Simulation summary

Crystal & Symmetry & Theory & Superconducting critical temperature Tc at μ* = 0.10 [K] & Superconducting critical temperature Tc at μ* = 0.16 [K] \\
\hline
Zr2Ti2C3 & C2/m & r²SCAN & 0.00 & 0.00 \\
TiS & P63/mmc & r²SCAN & 4.2 & 1.6 \\
tetragonal LaIrGe & I4_1md, #109 & PBEsol + SOC & 0.87 & 0.23 \\
orthorhombic TaTe3 & Cmcm, #63 & PBEsol + SOC & 0.43 & 0.00 \\
Sc2HfAl9 & P4/mmm & PBEsol + SOC & 0.00 & 0.00 \\
Pd7Se2 & P21/c & GGA-PBEsol & 0.43 & 0.00 \\
tetragonal Nb2MoSn & P4_2/mmc, #131 & PBEsol + SOC & 1.3 & 0.24 \\
orthorhombic Zr2TaNbGe2 & Immm, #71 & r²SCAN & 0.00 & 0.00 \\